## a-InGaZnO4 (cooling rate 270 K/ps), O atom (bonded to 1 In, 1 Ga and 1 Zn; 2.33 Å from the defect) at an O vacancy holding one H (charge +1; as H on metal; the missing O was bonded to 1 Ga and 3 Zn; nearest metals Ga at 1.8 Å, Zn at 2.1 Å, Zn at 2.3 Å, Zn at 2.8 Å and Zn at 2.9 Å)
DFT (r2SCAN) results
remark: such values missed their lab check; a learned potential made the glass
¹⁷O C_Q: 5.50 MHz
asymmetry η_Q of the quadrupole coupling tensor: 0.14